First-principles data

Q: What does PBEsol give for Cd replacing Al (Cd<sub>Al</sub>) in ordered Ga<sub>0.5</sub>Al<sub>0.5</sub>N (C222, #21) (biaxially strained by -1.5% in the (110) plane ({100} in cubic notation), substituted fraction 1/8)?
A: The unit cell dimension a is 4.377 Å, the b-axis lattice constant is 4.606 Å, the c-axis lattice parameter is 4.356 Å, the mean dopant–neighbour distance over the 4 closest atoms is 2.157 Å and the relative variation of the volume per atom is 2.057 %.